First-principles data

| crystal | case | functional | minimum H(molecule)–Cl(surface) distance [Å] | sum of the Bader net atomic charges over the adsorbed molecule [e] |
|---|---|---|---|---|
| β-phase Si3N4 (0001) facet with areal densities [Cl] = 6.0 nm⁻² and [NH] = 6.0 nm⁻² | (cyclopentadienyl)tris(dimethylamido)hafnium adsorbed, A = 1.50 nm² per cell | r²SCAN+rVV10 | 2.80 | 0.01 |